At the optB86b-vdW level, La2O2(SO4) [C2/c] shows an atomic volume of 13.7 Å3/atom.